* rutile TiO$_{2}$, O-site vacancy neighboring an Al-on-Ti substitution (V$_{\mathrm{O}}$–Al$_{\mathrm{Ti}}$), charge +2, spin 1/2, about C1 symmetry, nucleus: O with 3 Ti at 1.89 to 2.01 Å, 2.8 Å from the atom with the most spin, mean of 2 alike: DFT-HSE06 ¹⁷O principal hyperfine coupling constant (smallest in magnitude) -0.76 MHz, ¹⁷O principal hyperfine coupling constant (middle by magnitude) -0.98 MHz, ¹⁷O A-tensor eigenvalue of largest magnitude -10.8 MHz, core spin-polarisation contribution to A$_{iso}$(¹⁷O) 2.59 MHz
* extra tin atom in CH$_{2}$-bridged organosilicate glass (SiCOH) with a CH$_{2}$ bridge fraction of 0.25, mean of per-cell minimum-energy sites: r2SCAN+rVV10 on r2SCAN geometries (remark: not checked against measurements; the glass is a bond-switching model) transition level ε(2+/+) measured from the VBM 1.30 eV, transition level ε(+/0) measured from the VBM 2.04 eV
* monoclinic HfO2(010) between TiN(001) electrodes with 3.7 more O per nm², O atom (bonded to 1 Si at 1.67 Å and 2 Hf at 2.11 to 2.28 Å; bonded to the added Si; 2.0 Å into the monoclinic HfO2(010) from the electrode's outer plane) at Si on Ti's site (0.4 Å outside the electrode's outer plane) in a stack: PBEsol ΔSCF on r2SCAN geometries (remark: atoms' shifts narrowly missed their lab check; one small model of the interface; the oxide's binding energies are probably too high) O 1s BE (vs. E$_{F}$, calibrated to one measured line) 531.45 eV
* NH$_{2}$/NH-terminated β-Si$_{3}$N$_{4}$(0001) (6.0 NH$_{2}$ nm⁻², 6.0 NH nm⁻²), band of the Si-N stretch of NH2 bonded to Si (mixed with the motion of the slab's own bonds; 2 modes per cell) at the reacting site after the step N-H* + MoCl5 → N-MoCl4* + HCl, simulation cell of 1.5 nm²: DFT-PBEsol (remark: such values missed their lab check in r2SCAN+rVV10; the product may have lower forms) intensity-weighted band centre (harmonic) 855 cm^-1
* Si$_{52}$N$_{56}$H$_{16}$ supercell representing Si-rich amorphous SiN:H with 13 at% H, reaction Si-N + H2 → Si-H + H-N of one molecule with one Si-N bond, encounter complex before reaction at one 1.85 Å bond selected for a low-lying TS, attacked Si centre with 4 N ligands, departing N linked to 3 Si at 110° and 131° to that bond: r2SCAN+rVV10 (remark: the glass is a bond-switching model) Bader charge on the attacked Si atom 3.03 e, QTAIM charge of the leaving N atom -2.25 e, Bader charge of the molecule-derived attacking H -0.01 e, Bader charge of the transferred hydrogen 0.00 e
* freestanding (211)-oriented antipolar Pbca Hf$_{0.5}$Zr$_{0.5}$O$_{2}$ thin film with a thickness of 2 cation layers, Miller indices referred to a 10.0 × 5.2 × 5.1 Å cell, alternating Hf and Zr planes, clean surface: LDA on r2SCAN+rVV10 geometries (remark: not checked against measurements) polymorph energy of the bulk from which the slab was cut, measured from the monoclinic (P21/c) bulk 26.8 meV per cation
* gas-phase dissociation RuMeCl⁺ → RuMe⁺ + Cl: ωB97M-V//ωB97X-D3(BJ) (remark: not checked against measurements; a ground state's spin is unsure) fragmentation energy at 0 K 2.98 eV
* bare tetragonal W2N(001), of the β-Mo2N type, (dimethylamino)trimethylsilane adsorbed, 1.46 nm² cell: r2SCAN+rVV10 (remark: the slab has a lower form) minimum interatomic distance between N of the adsorbed molecule and W of the substrate surface 2.36 Å, maximum Si-N bond strain in the molecule on adsorption 5 %, net Bader charge of the adsorbed molecule -0.07 e